| Formula | Space group | System | Method | Remark | Result |
|---|---|---|---|---|---|
| Hf6 Ir1 Sb2 | P31m, no. 157 | indium-on-antimony substitution, sublattice concentration 1/6 | HSE06 hybrid DFT | - | substitution energy 1.52 eV |
| In2GaPAs2 | P1 | - | HSEsol | - | computed widest gap in the density of states around E<sub>F</sub> 0.803 eV; computed E<sub>gap</sub> (HOMO-LUMO) 0.803 eV |
| PbSnSSe | R3m | (11-20) surface, 6.3 Å film | r2SCAN meta-GGA | doubtful: the cells may differ in a second way, such as a distortion that only some of them made, so their differences needn't come from the stated change | surface energy per unit area 0.40 J m⁻² |
| CsTiO6I | C2 | - | r2SCAN meta-GGA | - | electron effective mass m* 0.87 mₑ |